* CoCu2 in Fm-3m: DFT (PBEsol) unit cell dimension a 5.432 Å, crystal density 7.707 g/cm3, mean nearest-neighbour (NN) spacing 2.352 Å
* monoclinic Zn5CdO6 in #8, under biaxial strain of -1.2% in the (100) plane: DFT-LDA unit cell dimension a 17.08 Å, length of lattice vector b 3.186 Å, c-axis lattice parameter 5.558 Å, crystal density 6.217 g/cm3, mean nearest-neighbour (NN) spacing 1.953 Å, distance from oxygen to the closest atom in its first coordination shell 1.911 Å
* monoclinic Cr2Fe2O7 in #12: PBE+U unit cell dimension a 5.943 Å, length of lattice vector b 8.749 Å, c-axis lattice parameter 5.185 Å, lattice angle β of the conventional cell 98.00 degrees
* tetragonal Ba8As4OH2 in #139: DFT (PBEsol) (remark: doubtful) unit cell dimension a 5.011 Å